Computed values

1. monoclinic CaOBr (No. 12), 2D sheet, 1-layer: DFT (LDA) hole mass (harmonic mean over directions) 0.825 m_e
2. orthorhombic WSTe (No. 51), 2D sheet, 3-layer-thick film: DFT (r2SCAN) calculated band gap 1.1 eV